Computed values

crystal; space group; case; functional; remark; result
clean Rh(111) surface; -; Ti atom (bonded to 4 I, and to 4 Rh of the surface) of intact adsorbed TiI4, coverage = 1.01/nm2; PBEsol ΔSCF on r²SCAN+rVV10 geometries; "not checked against measurements; partly dissociated, with a bond stretched by over 18%; at best metastable, as a reacted form is lower; less sure for a transition metal in a compound"; core-level Ti 2p3/2 binding-energy shift (relative to Ti bonded to 4 I in gaseous titanium tetraiodide, after adding the adsorbate-free surface's work function) -3.11 eV
In-Zn-O in the amorphous phase (In:Zn at. ratio 1:5); -; "Zn atom (bonded to 4 O; 3.52 Å from the defect) at an O vacancy holding two H (charge 0; as two H on metals; the missing O was bonded to 4 Zn; nearest metals Zn at 1.9 Å, Zn at 1.9 Å, Zn at 2.3 Å, Zn at 2.4 Å and Zn at 3.1 Å)"; HSE06 on r²SCAN geometries; "such values missed their lab check; a learned potential made the glass; the sign means little, as η is near 1"; quadrupole coupling C_Q of ⁶⁷Zn 14.5 MHz
gold (Au); No. 225; Au-site Ag impurity at the 60° dislocation (b = 1/2⟨110⟩), b = 1/2⟨110⟩, line direction ⟨110⟩, slip plane (111), defect spacing of 8.7 Å along the line; r²SCAN on PBEsol geometries; "this method missed its lab check in other metals; only the best place tried, as it's hardly bound or is repelled"; binding energy to the dislocation (positive if they attract) 0.01 eV
carbon-doped ZrO2, monoclinic P21/c polymorph, 1.56% anion-site substitution, 1.56% of O sites vacant as compensation; -; Zr32CO62 supercell, zero stress; HSE; -; "mean static permittivity (at fixed strain) 19.3; lowest principal static permittivity (at fixed strain) 16.8; middle principal static permittivity (at fixed strain) 20.1; highest principal static permittivity (at fixed strain) 21.1"